Computed values

compound; space group; functional; resistivity at 300 K [μΩ cm]; measured
TcSi; P213; r2SCAN; 67.0; -
Co5Ge; Cmmm, #65; PBEsol; 14.0; -
Mn2Ga2Si; P-3m1, #164; PBEsol; 37.0; -
Pd15P2; R-3, #148; r2SCAN; 19.0; -
YVB4; Pbam, #55; PBEsol; 40.0; -
TmAl; Pbcm; r2SCAN; 70.0; -
Co2AlSi2; P-3m1, #164; r2SCAN; 8.4; -
YAg2; I4/mmm, #139; r2SCAN; 11.0; -
CaLa4Te5; I4/mmm, #139; PBEsol with spin–orbit coupling; 31.0; -
Hf4AlSnC2; P-6m2; PBEsol with spin–orbit coupling; 17.0; -
NiAs-type PtSb; P63/mmc; PBEsol with spin–orbit coupling; 20.0; -
CsCl-type ScRh; -; r2SCAN; 3.7; -
Pt2PdIn; P4/mmm, #123; PBEsol with spin–orbit coupling; 24.0; -
D023 zirconium trialuminide; -; r2SCAN; 10.0; resistivity 17 μΩ cm (293 K)
V7Si; I4/mmm, #139; r2SCAN; 85.0; -
half-Heusler MgPtSb; F-43m; PBEsol with spin–orbit coupling; 13.0; -